Computed values

Cr3Si-type Mo3Sn, biaxial ε∥ = -3%, (001) plane by HISS -> calculated band gap 0.00 eV